Computed values

elementary step CCCHCO* + * → CCHCC* + O* on Ir(100)
functional: optB88-vdW//rev-vdW-DF2
remark: not checked against measurements
reaction energy (each species adsorbed separately): 0.28 eV

(0001) surface of β-Si<sub>3</sub>N<sub>4</sub> covered with NH<sub>2</sub> (6.0 nm⁻²) and NH (6.0 nm⁻²), reaction N-SiH(NMe2)2* + N → N-SiH(NMe2)(NMeCH2)* + NH (hydrogen abstraction by a radical; following N-H* + SiH(NMe2)3 → N-SiH(NMe2)2* + HNMe2; the grafted Si is bonded to one NH of the surface), simulation box cross-sectional area: 1.50 nm2
functional: r2SCAN+rVV10
remark: not checked against measurements
reaction energy (from the separated reactants to the separated products): 0.40 eV
reaction energy (from the separated reactants to the adsorbed products, before desorption): 0.01 eV
desorption energy of the gaseous product: 0.39 eV

CH<sub>3</sub>CH* + O* → CH<sub>3</sub>C* + OH* on Rh(100)
functional: optB88-vdW//rev-vdW-DF2
remark: not checked against measurements
reaction energy (each species adsorbed separately): -0.84 eV

Ru(10-10) with 1.1 O/nm² on the terrace, etch step *RuO2 + *O → RuO3(g) (the Ru is an adatom, and takes O from the terrace), periodic surface cell, 0.92 nm² in area
functional: rev-vdW-DF2//r2SCAN+rVV10
remark: not checked against measurements; its electronic state is in doubt; r2SCAN+rVV10's magnetism here may be an artefact
reaction energy (to the separated products): 7.04 eV
reaction energy (to the adsorbed products, before desorption): 0.58 eV
desorption energy of the gaseous product: 6.46 eV

bare hexagonal La2O3(0001), etch step *OH + *OH → *O + H2O(g) (H2O forming from OH and a neighbouring OH; once the site has reacted with 2 HCl), 1.20 nm² cell
functional: rev-vdW-DF2//r2SCAN+rVV10
remark: not checked against measurements; other bonds change too; the initial surface may have a lower form
reaction energy (to the separated products): 1.26 eV
reaction energy (to the adsorbed products, before desorption): 0.60 eV

TiSi<sub>2</sub>(111) surface reaction SiH<sub>3</sub>CH<sub>3</sub>* → SiH<sub>2</sub>CH<sub>3</sub>* + H* (C54 structure, Si-terminated slab, 17.6 at./nm² of preadsorbed Ti), slab area 1.36 × 10⁻¹⁴ cm² per cell
functional: RPBE//rev-vdW-DF2
remark: not checked against measurements; the program warned about an electronic state; an adsorbed state may be short-lived; it may split as it lands
reaction energy (each species adsorbed separately): -0.71 eV

non-crystalline InGaZnO<sub>4</sub> bearing 6.9 surface OH groups per nm², reaction O-InEt2* + H2O → O-InEt(OH)* + C2H6 (co-reactant's ligand exchange; following O-H* + InEt3 → O-InEt2* + C2H6; the grafted In is bonded to two O of the surface), simulation box cross-sectional area: 1.16 nm2
functional: rev-vdW-DF2//r2SCAN+rVV10
remark: not checked against measurements; one patch of a glass that a learned potential made; other bonds change too
reaction energy (from the separated reactants to the separated products): -0.48 eV
reaction energy (from the separated reactants to the adsorbed products, before desorption): -0.75 eV
desorption energy of the gaseous product: 0.27 eV

the reaction NH3* → NH2* + H* on Al/Ni-terminated NiAl(110) precovered with 6.4 NH per nm², 0.94 nm² cell
functional: rev-vdW-DF2
remark: not checked against measurements; the surface itself rearranges
reaction energy (each species adsorbed separately): -0.24 eV

hydroxylated monoclinic ZrO2(-111), with 4.5 bridging OH per nm², reaction O-AlMe(OiPr)* + H2O → O-Al(OH)(OiPr)* + CH4 (co-reactant's ligand exchange; following O-H* + AlMe2(OiPr) → O-AlMe(OiPr)* + CH4; the grafted Al is bonded to two O of the surface), 1.33 nm² cell
functional: RPBE//r2SCAN+rVV10
remark: not checked against measurements
reaction energy (from the separated reactants to the separated products): -1.23 eV
reaction energy (from the separated reactants to the separated products, at the best site found): -1.36 eV
reaction energy (from the separated reactants to the adsorbed products, before desorption): -1.13 eV
desorption energy of the gaseous product: -0.10 eV

reaction HBr* → Br* + H* on Si-terminated NbSi<sub>2</sub>(10-12) precovered with 6.5 Br per nm², slab area 1.53 × 10⁻¹⁴ cm² per cell
functional: rev-vdW-DF2
remark: not checked against measurements; the surface itself rearranges
reaction energy (each species adsorbed separately): -0.67 eV

H atom transfer from adsorbed CH<sub>3</sub>CHCH<sub>3</sub> to the Al-terminated Ni<sub>2</sub>Al<sub>3</sub>(10-11) surface, leaving CH<sub>3</sub>CCH<sub>3</sub>*
functional: optB88-vdW//rev-vdW-DF2
remark: not checked against measurements
reaction energy (each species adsorbed separately): 0.09 eV

fragmentation of the cyclic adsorbate C(CH<sub>2</sub>CH<sub>3</sub>)(SiH)CHCHCHCH into ethyl-Cp and SiH adspecies on the cobalt/silicon-terminated (110) facet of CoSi<sub>2</sub>
functional: r2SCAN+rVV10//rev-vdW-DF2
remark: not checked against measurements
reaction energy (each species adsorbed separately): -0.74 eV

elementary step Zn(C<sub>2</sub>H<sub>5</sub>)<sub>2</sub>F* + * → Zn(C<sub>2</sub>H<sub>5</sub>)<sub>2</sub>* + F* on W(110)
functional: RPBE//rev-vdW-DF2
remark: this method puts whole depositions too far uphill; an adsorbate has partly split
reaction energy (each species adsorbed separately): -0.19 eV

hydrogenated a-SiC containing 42 atom % H (Si<sub>40</sub>C<sub>44</sub>H<sub>60</sub> supercell), reaction Si-CH3 + H2S → Si-SH + CH4 of one molecule with one Si-CH3 bond, attack at Si in 4-fold C coordination, breaking a typical 1.89 Å bond to C, which has 3 H and 1 Si nearest neighbors and bond angles of 111°, 111° and 112° with that bond
functional: r2SCAN on r2SCAN+rVV10 geometries
remark: the same calculation in r2SCAN+rVV10 missed its lab check on reaction energies; the glass is a bond-switching model
reaction energy (from the free gas and the empty glass, with the by-product removed to the gas, negative if favourable): -0.84 eV

non-crystalline Ga<sub>2</sub>O<sub>3</sub>, reaction Ga-O + HCl → Ga-Cl + H-O of one molecule with one Ga-O bond, single reaction site chosen for low E<sub>TS</sub> and low E<sub>product</sub>, 1.79 Å bond, first shell of attacked Ga: 4 O, of leaving O: 2 Ga, θ(Ga–O–Ga) = 103°
functional: PBE0-D3(BJ) on r2SCAN+rVV10 geometries
remark: the same calculation in r2SCAN+rVV10 missed its lab check on reaction energies; a learned potential made the glass; other bonds change too; the search is unsure in glasses with a metal; the molecule falls apart with no barrier; the attacked bond doesn't fully break
reaction energy (from the free gas and the empty glass, negative if favourable): -1.65 eV

surface reaction SiH<sub>2</sub>I<sub>2</sub>(ads) → SiHI<sub>2</sub>(ads) + H(ads) on CoSi(100) (Co/Si termination, Co precoverage 20.5 nm⁻²), slab area 1.17 × 10⁻¹⁴ cm² per cell
functional: r2SCAN+rVV10//rev-vdW-DF2
remark: not checked against measurements; the energy of spin polarization is rev-vdW-DF2's; an adsorbed state may be short-lived; it may split as it lands; the slab's lower magnetic state isn't used
reaction energy (each species adsorbed separately): -2.00 eV